Simulation summary

diamond NV⁻ (side Si, strain ε = (−1, −1, 0)%, ¹³C abundance 0.56%, ²⁹Si abundance 10%) was studied in r2SCAN with core polarisation, where its contact coupling a of ¹³C at C1 equals 157 MHz. the NV⁻ center in 3C-SiC with 3.55% ¹³C and 1.2% ²⁹Si under (−1.8, −1.8, −1.8)% strain was studied in PBE (216 sites) and PyCCE, where its contact coupling a of ¹³C at C1 equals 66.4 MHz, its nuclear memories per centre equals 0.569 and its Ramsey time T2* equals 0.878 µs.